Relaxed structures from a DFT study of CF2 adsorbed on bare tetragonal SrTiO3(001), SrO-ended

They can include metastable forms and reference structures, such as a clean host or a free molecule. Learned potentials proposed many of the starting structures, and made any amorphous part.

A slab (CF2O56Sr24Ti16), relaxed in r2SCAN+rVV10 with the first 40 atoms held:
99
Lattice="11.0046 0 0 0 11.0046 0 0 0 25" pbc="T T F"
O 5.495 0.001 5
O 10.998 0.001 5
O 2.754 2.752 5
O 8.257 2.752 5
O 5.495 5.503 5
O 10.998 5.503 5
O 2.754 8.255 5
O 8.257 8.255 5
Sr 2.751 0.003 5.193
Sr 8.253 0.003 5.193
Sr 5.499 2.754 5.193
Sr 11.001 2.754 5.193
Sr 2.751 5.505 5.193
Sr 8.253 5.505 5.193
Sr 5.499 8.256 5.193
Sr 11.001 8.256 5.193
Ti 5.501 0.002 6.918
Ti 11.003 0.002 6.918
Ti 2.749 2.753 6.918
Ti 8.252 2.753 6.918
Ti 5.501 5.505 6.918
Ti 11.003 5.505 6.918
Ti 2.749 8.256 6.918
Ti 8.252 8.256 6.918
O 4.061 1.313 6.957
O 9.564 1.313 6.957
O 1.31 1.441 6.95
O 6.812 1.441 6.95
O 4.188 4.064 6.958
O 9.69 4.064 6.958
O 1.437 4.192 6.951
O 6.939 4.192 6.951
O 4.061 6.816 6.957
O 9.564 6.816 6.957
O 1.31 6.943 6.95
O 6.812 6.943 6.95
O 4.188 9.567 6.958
O 9.69 9.567 6.958
O 1.437 9.694 6.951
O 6.939 9.694 6.951
Sr 2.804 0.006 8.925
O 5.502 0.002 8.909
O 2.726 2.738 8.912
O 8.295 2.716 8.926
Sr 5.504 2.761 8.923
Sr 10.993 2.819 8.938
Sr 2.75 5.507 8.922
O 5.497 5.506 8.894
Sr 8.256 5.5 8.931
O 10.998 5.505 8.918
Sr 5.506 8.248 8.924
Sr 11.003 8.185 8.933
O 2.73 8.265 8.909
O 8.292 8.291 8.927
Sr 8.195 11.002 8.931
O 10.955 0.009 8.956
Ti 11.002 0.002 10.782
O 6.797 4.055 10.828
O 4.046 4.206 10.844
O 6.955 6.8 10.834
O 4.203 6.958 10.845
Ti 5.498 0.006 10.909
O 1.455 1.266 10.912
O 6.952 1.3 10.875
O 4.205 1.454 10.863
Ti 2.74 2.753 10.923
O 1.287 4.039 10.891
O 9.547 4.212 10.893
Ti 5.505 5.507 10.882
O 1.457 6.789 10.879
O 9.715 6.969 10.912
Ti 2.74 8.259 10.922
O 1.265 9.544 10.9
O 6.793 9.556 10.872
O 4.04 9.714 10.866
O 9.743 1.442 11.045
Ti 8.258 2.754 10.96
Ti 11.002 5.505 10.956
Ti 8.259 8.26 10.959
O 9.564 9.743 11.038
Sr 5.489 2.797 12.642
Sr 2.783 5.507 12.647
Sr 5.49 8.224 12.645
Sr 2.853 0.018 12.709
Sr 8.211 5.509 12.666
O 5.478 0.001 12.83
Sr 8.087 0 12.757
Sr 0.034 2.794 12.792
O 2.797 2.783 12.815
O 8.144 2.836 12.829
O 5.499 5.503 12.803
Sr 0.034 8.227 12.769
O 2.786 8.223 12.813
O 8.145 8.184 12.831
O 0.02 5.498 12.851
O 0.32 10.958 12.977
C 10.514 0.013 13.998
F 0.12 1.194 14.836
F 10.988 9.85 14.874

A slab (CF2O56Sr24Ti16), relaxed in r2SCAN+rVV10 with the first 40 atoms held:
99
Lattice="11.0046 0 0 0 11.0046 0 0 0 25" pbc="T T F"
O 5.495 0.001 5
O 10.998 0.001 5
O 2.754 2.752 5
O 8.257 2.752 5
O 5.495 5.503 5
O 10.998 5.503 5
O 2.754 8.255 5
O 8.257 8.255 5
Sr 2.751 0.003 5.193
Sr 8.253 0.003 5.193
Sr 5.499 2.754 5.193
Sr 11.001 2.754 5.193
Sr 2.751 5.505 5.193
Sr 8.253 5.505 5.193
Sr 5.499 8.256 5.193
Sr 11.001 8.256 5.193
Ti 5.501 0.002 6.918
Ti 11.003 0.002 6.918
Ti 2.749 2.753 6.918
Ti 8.252 2.753 6.918
Ti 5.501 5.505 6.918
Ti 11.003 5.505 6.918
Ti 2.749 8.256 6.918
Ti 8.252 8.256 6.918
O 4.061 1.313 6.957
O 9.564 1.313 6.957
O 1.31 1.441 6.95
O 6.812 1.441 6.95
O 4.188 4.064 6.958
O 9.69 4.064 6.958
O 1.437 4.192 6.951
O 6.939 4.192 6.951
O 4.061 6.816 6.957
O 9.564 6.816 6.957
O 1.31 6.943 6.95
O 6.812 6.943 6.95
O 4.188 9.567 6.958
O 9.69 9.567 6.958
O 1.437 9.694 6.951
O 6.939 9.694 6.951
O 5.495 0.006 8.911
Sr 8.253 0.01 8.923
Sr 5.502 2.688 8.933
O 2.8 2.805 8.923
O 8.214 2.795 8.925
Sr 10.997 2.754 8.93
O 0.003 5.506 8.913
Sr 2.685 5.498 8.94
Sr 8.335 5.501 8.921
O 2.782 8.222 8.923
Sr 0.004 8.255 8.921
Sr 5.492 8.329 8.931
O 8.256 8.258 8.904
Sr 2.755 10.991 8.922
O 10.973 10.98 8.89
O 5.45 5.45 8.961
O 1.433 1.284 10.753
Ti 5.511 5.516 10.776
O 6.951 6.798 10.816
O 1.303 9.551 10.844
Ti 0.005 0.009 10.877
Ti 5.493 0.027 10.946
O 6.95 1.308 10.865
O 9.687 1.445 10.851
O 4.201 1.456 10.899
Ti 2.735 2.748 10.946
O 1.301 4.056 10.87
O 9.554 4.202 10.889
O 1.456 6.801 10.9
O 9.706 6.948 10.88
Ti 8.258 8.266 10.899
O 6.812 9.568 10.869
O 4.068 9.696 10.882
O 9.558 9.693 10.868
Ti 8.234 2.758 10.957
O 6.778 4.087 11.017
Ti 0.025 5.5 10.954
O 4.231 6.934 10.99
Ti 2.751 8.238 10.957
O 4.082 4.227 11.115
Sr 8.266 0.011 12.637
Sr 8.306 5.552 12.647
Sr 0.002 8.28 12.639
Sr 2.693 10.998 12.645
Sr 10.984 2.717 12.657
Sr 5.534 8.33 12.665
O 0.011 0.008 12.798
O 2.536 2.561 12.772
O 8.293 2.701 12.843
Sr 5.414 2.759 12.826
O 11 5.503 12.85
O 8.24 8.247 12.813
O 2.7 8.325 12.835
O 5.526 10.997 12.842
Sr 2.765 5.43 12.884
F 5.801 5.814 12.954
F 4.233 4.134 14.359
C 4.295 6.326 15.323
O 5.146 6.308 16.066

A slab (CF2O56Sr24Ti16), relaxed in r2SCAN+rVV10 with the first 40 atoms held:
99
Lattice="11.0046 0 0 0 11.0046 0 0 0 25" pbc="T T F"
O 5.495 0.001 5
O 10.998 0.001 5
O 2.754 2.752 5
O 8.257 2.752 5
O 5.495 5.503 5
O 10.998 5.503 5
O 2.754 8.255 5
O 8.257 8.255 5
Sr 2.751 0.003 5.193
Sr 8.253 0.003 5.193
Sr 5.499 2.754 5.193
Sr 11.001 2.754 5.193
Sr 2.751 5.505 5.193
Sr 8.253 5.505 5.193
Sr 5.499 8.256 5.193
Sr 11.001 8.256 5.193
Ti 5.501 0.002 6.918
Ti 11.003 0.002 6.918
Ti 2.749 2.753 6.918
Ti 8.252 2.753 6.918
Ti 5.501 5.505 6.918
Ti 11.003 5.505 6.918
Ti 2.749 8.256 6.918
Ti 8.252 8.256 6.918
O 4.061 1.313 6.957
O 9.564 1.313 6.957
O 1.31 1.441 6.95
O 6.812 1.441 6.95
O 4.188 4.064 6.958
O 9.69 4.064 6.958
O 1.437 4.192 6.951
O 6.939 4.192 6.951
O 4.061 6.816 6.957
O 9.564 6.816 6.957
O 1.31 6.943 6.95
O 6.812 6.943 6.95
O 4.188 9.567 6.958
O 9.69 9.567 6.958
O 1.437 9.694 6.951
O 6.939 9.694 6.951
Sr 2.815 0.012 8.935
O 2.702 2.718 8.924
Sr 5.491 2.756 8.925
O 8.241 2.761 8.905
Sr 11.003 2.833 8.918
O 0.002 5.503 8.91
Sr 2.748 5.485 8.93
O 5.535 5.476 8.893
Sr 8.246 5.511 8.923
Sr 10.999 8.192 8.94
O 2.694 8.31 8.927
Sr 5.525 8.261 8.925
O 8.274 8.287 8.924
O 5.501 10.993 8.912
Sr 8.173 10.998 8.932
O 0.062 10.959 8.957
O 4.223 6.948 10.75
Ti 10.989 0.009 10.772
O 9.716 1.458 10.808
O 6.944 1.309 10.87
O 4.204 1.461 10.857
Ti 8.235 2.757 10.897
O 1.294 4.046 10.891
O 6.809 4.058 10.879
O 4.051 4.195 10.851
O 9.554 4.209 10.875
Ti 5.486 5.509 10.888
Ti 11.003 5.525 10.947
O 1.451 6.799 10.866
O 6.962 6.81 10.868
O 9.708 6.961 10.887
Ti 2.756 8.235 10.919
O 6.809 9.57 10.897
O 4.037 9.713 10.905
O 1.425 1.268 11.021
Ti 2.74 2.726 10.962
Ti 8.266 8.256 10.962
O 9.569 9.742 10.965
Ti 5.468 10.999 10.955
O 1.271 9.577 11.105
Sr 5.483 2.761 12.645
Sr 10.948 2.801 12.644
Sr 8.232 5.502 12.643
Sr 8.184 0.036 12.662
Sr 2.766 5.469 12.666
Sr 5.509 8.209 12.671
O 5.507 0.036 12.843
O 8.269 2.74 12.813
O 2.803 2.797 12.844
O 5.481 5.516 12.803
O 10.997 5.498 12.843
O 2.927 8.04 12.767
O 8.235 8.228 12.848
F 10.694 0.29 12.94
Sr 0.073 8.254 12.866
Sr 2.703 10.879 12.851
F 1.308 9.668 14.345
C 3.796 7.678 15.024
O 3.011 7.002 15.486

A slab (CF2O56Sr24Ti16), relaxed in r2SCAN+rVV10 with the first 40 atoms held:
99
Lattice="11.0046 0 0 0 11.0046 0 0 0 25" pbc="T T F"
O 5.495 0.001 5
O 10.998 0.001 5
O 2.754 2.752 5
O 8.257 2.752 5
O 5.495 5.503 5
O 10.998 5.503 5
O 2.754 8.255 5
O 8.257 8.255 5
Sr 2.751 0.003 5.193
Sr 8.253 0.003 5.193
Sr 5.499 2.754 5.193
Sr 11.001 2.754 5.193
Sr 2.751 5.505 5.193
Sr 8.253 5.505 5.193
Sr 5.499 8.256 5.193
Sr 11.001 8.256 5.193
Ti 5.501 0.002 6.918
Ti 11.003 0.002 6.918
Ti 2.749 2.753 6.918
Ti 8.252 2.753 6.918
Ti 5.501 5.505 6.918
Ti 11.003 5.505 6.918
Ti 2.749 8.256 6.918
Ti 8.252 8.256 6.918
O 4.061 1.313 6.957
O 9.564 1.313 6.957
O 1.31 1.441 6.95
O 6.812 1.441 6.95
O 4.188 4.064 6.958
O 9.69 4.064 6.958
O 1.437 4.192 6.951
O 6.939 4.192 6.951
O 4.061 6.816 6.957
O 9.564 6.816 6.957
O 1.31 6.943 6.95
O 6.812 6.943 6.95
O 4.188 9.567 6.958
O 9.69 9.567 6.958
O 1.437 9.694 6.951
O 6.939 9.694 6.951
Sr 2.743 0.004 8.922
O 5.508 0.004 8.911
Sr 5.504 2.692 8.936
Sr 0.012 2.761 8.923
O 2.773 2.791 8.926
O 8.197 2.804 8.924
O 0.001 5.493 8.914
Sr 2.667 5.496 8.934
Sr 8.318 5.51 8.935
O 8.211 8.223 8.922
O 2.735 8.262 8.906
Sr 5.503 8.333 8.916
Sr 10.992 8.252 8.924
O 0.032 10.976 8.894
Sr 8.251 10.991 8.93
O 5.558 5.45 8.956
O 9.726 1.445 10.755
Ti 5.484 5.513 10.769
O 4.22 6.967 10.8
Ti 5.498 0.018 10.937
O 1.461 1.303 10.859
O 6.955 1.297 10.877
O 4.208 1.461 10.878
Ti 8.254 2.733 10.939
O 1.297 4.058 10.901
O 9.531 4.22 10.897
O 1.448 6.804 10.883
O 9.717 6.973 10.862
Ti 2.732 8.248 10.901
O 6.796 9.55 10.883
O 1.305 9.553 10.881
O 4.05 9.714 10.87
O 9.553 9.701 10.853
Ti 10.989 11.003 10.881
Ti 2.758 2.751 10.954
O 4.062 4.246 10.985
Ti 10.963 5.493 10.964
O 6.939 6.766 11.002
Ti 8.242 8.223 10.963
O 6.763 4.07 11.107
Sr 0.004 2.687 12.649
Sr 5.451 8.325 12.638
Sr 10.983 8.261 12.646
Sr 2.725 10.999 12.637
Sr 2.679 5.521 12.69
Sr 8.281 10.989 12.657
O 10.99 0.017 12.803
O 8.453 2.568 12.775
O 2.728 2.703 12.845
Sr 5.541 2.718 12.845
O 2.776 8.246 12.817
O 8.295 8.309 12.844
O 5.491 11.001 12.841
Sr 8.164 5.339 12.865
O 11.003 5.524 12.851
F 5.239 5.841 12.921
F 6.689 4.163 14.349
C 4.163 5.654 15.354
O 4.91 6.102 16.066
